Simulation summary

1. SrRuSi₃ [I4mm]: GGA-PBE ρ 4.93 g/cm^3, ΔE vs. competing phases 76 meV atom⁻¹, cohesive energy Ec 4.85 eV/atom, DOS at EF 0.44 per eV per atom
2. Hg6TaTe4F9 [R3]: r²SCAN ρ 5.51 g/cm^3, ΔE vs. competing phases 5 meV atom⁻¹, cohesive energy Ec 3.07 eV/atom
3. Na₂Sm₃Hg₂Tl₂ [I4/mmm]: r²SCAN ρ 8.68 g/cm^3, ΔE vs. competing phases 23 meV atom⁻¹, DOS at EF 0.62 per eV per atom
4. ZrNCl [R-3m]: r²SCAN+D4 ρ 4.45 g/cm^3, ΔE vs. competing phases -189 meV atom⁻¹
5. KPaO3 [P4/mbm]: r²SCAN ρ 6.41 g/cm^3, ΔE vs. competing phases -63 meV atom⁻¹, cohesive energy Ec 6.52 eV/atom
6. Cr₃O₄ [I4₁/amd]: r²SCAN+U ρ 5.02 g/cm^3, ΔE vs. competing phases 81 meV atom⁻¹
7. SrPtSb [P-6m2]: r²SCAN ρ 8.29 g/cm^3, ΔE vs. competing phases 6 meV atom⁻¹, cohesive energy Ec 4.42 eV/atom, DOS at EF 0.46 per eV per atom
8. NaSc(SeO3)2 [Pnma]: r²SCAN ρ 3.73 g/cm^3, ΔE vs. competing phases -34 meV atom⁻¹, cohesive energy Ec 4.58 eV/atom
9. Li₄ScAl [P4/nmm]: r²SCAN ρ 1.54 g/cm^3, cohesive energy Ec 2.39 eV/atom, DOS at EF 0.301 per eV per atom
10. Sc₃Ga₅O₁₂ [Ia-3d]: r²SCAN ρ 5.26 g/cm^3, ΔE vs. competing phases 51 meV atom⁻¹, cohesive energy Ec 5.72 eV/atom
11. defect chalcopyrite ZnGa₂Te₄: r²SCAN+rVV10 ρ 5.64 g/cm^3, ΔE vs. competing phases -18 meV atom⁻¹, cohesive energy Ec 2.98 eV/atom [observed: density = 5.67 g/cm³ (defect chalcopyrite, structure uncertain)]
12. AgMoO₂(AsO₄) [P-1]: r²SCAN ρ 5.19 g/cm^3, cohesive energy Ec 4.61 eV/atom